| crystal | system | method | remark | ΔE_sub of Mg relative to the most stable Mg state there [eV] | energy of the Mg_Cu–v_Cu pair above the most favourable Mg configuration there [eV] |
|---|---|---|---|---|---|
| Mg diffusion along the coincidence interface of Cu(111) with C-terminated 3C-SiC(-1-1-1) | 13:9 lattice match, 13.9° rotation, strains of -1.4% and -1.4% in SiC | r²SCAN | this method missed its lab check; an idealized interface | 0.00 | 0.31 |
| Mg interface diffusion at the Cu(111) ∥ Ru(0001) CSL interface | domain matching at 13:12 surface unit cells, 16.1° twist, Ru carrying strains of -2.7% and -2.7% | RPBE | the same calculation in r2SCAN missed its lab check; an idealized interface | 0.00 | 0.65 |
| Mg diffusion along the coincidence interface between Cu (111) and the N-terminated (0001) face of WC-type TaN | 4:3 lattice match, 30° rotation, strains of -0.6% and -0.6% in TaN | RPBE | the same calculation in r2SCAN missed its lab check; an idealized interface | 0.00 | 0.05 |